Q: What does MVS give for NiRu2Y3 (space group P4/mmm, tetragonal)?
A: The average DOS within approximately ±0.2 eV of the Fermi level is 0.371 states/eV per atom.

Q: What does PBEsol give for ordered Na0.125Li0.875 (space group Im-3m, cubic)?
A: The density ρ is 0.665 g/cm^3, the average nearest-neighbour interatomic distance is 3.073 Å, the a is 7.096 Å, the Na–neighbour distance averaged over the 8 closest atoms is 3.073 Å and the Li–neighbour distance averaged over the 8 closest atoms is 3.073 Å.

Q: What does r2SCAN give for a neutral Y vacancy (next to 1 Bi and 5 Te) in Y4BiTe3 (space group I4/mmm) (40-atom cell, from the pure elements)?
A: The E_form is 0.38 eV.

Q: What does PBEsol give for Ga substituting for Zn in NaZnP (space group P63/mmc) (1 in 8) (remark: doubtful: the moment doesn't fit the electron count, so bands are partly filled on this k-mesh)?
A: The net spin magnetic moment per cell is 0.524 μ_B and the maximum local spin moment is 0.044 μ_B.

Task: estimate the r²SCAN-L result for the La(V) defect (12-fold site) in V5Se4 (space group I4/m, tetragonal) (1 in 15).
Answer: average DOS within approximately ±0.4 eV of the Fermi level 0.880 states/eV per atom

Q: What does r2SCAN give for Pd substituting for Cu in BaCuSi (space group P-6m2) (1 in 12)?
A: The average DOS within approximately ±0.4 eV of the Fermi level is 0.725 states/eV per atom.

Q: What does r2SCAN give for Cu2AuPd2 (space group Cmcm, orthorhombic)?
A: The Debye temperature derived from elastic moduli is 252.3 K.

Q: What does LDA give for Sn6Ti3S6PSe11 (space group Cm, monoclinic)?
A: The average DOS within approximately ±0.4 eV of the Fermi level is 0.441 states/eV per atom.

Q: What does HSE06 give for Au3Sc4Ge(10-10) surface (space group R-3m, rhombohedral) (4.1 Å film)?
A: The calculated bandgap is 0.00 eV.

Q: What does PBEsol give for the v(Zr)⁰ defect (site 2 of 2) in NbTi2Zr2N5 (space group R3m, rhombohedral) (40-atom cell) (remark: doubtful: the cells may differ in a second way, such as a distortion that only some of them made, so their differences needn't come from the stated change)?
A: The average DOS within approximately ±0.4 eV of the Fermi level is 0.351 states/eV per atom.

Q: What does HSE06 give for the Cd(In) defect in InPO4 (space group I41/amd, tetragonal) (1 in 6) (remark: doubtful: it includes the strain energy of another functional's geometry)?
A: The ΔE_sub is 3.82 eV.

Task: estimate the r2SCAN result for the Pb(Mo) defect in Mo2NbTi (space group P4/mmm, tetragonal) (1 in 16).
Answer: a 4.532 Å, length of lattice vector c 3.205 Å, average of the 8 shortest interatomic distances from the doping site 2.875 Å and volume change per atom 1.680 %